DFT results

NbW2B in Pmmn by r2SCAN meta-GGA -> G-modulus 177 GPa, Young's modulus (Y) 444 GPa
Ge6 Sn1 in R-3 by r2SCAN+rVV10 -> average volume per atom 24.1 Å³ per atom
Cs3 Mo2 N5 in I41 by r2SCAN meta-GGA -> density ρ 4.77 g/cm³, energy relative to competing phases 27 meV per atom, atomisation energy per atom 4.28 eV per atom
Co8 Li3 Si8 Ta5 Ti3 in Amm2 by r2SCAN meta-GGA -> G-modulus 121 GPa, Young's modulus (Y) 301 GPa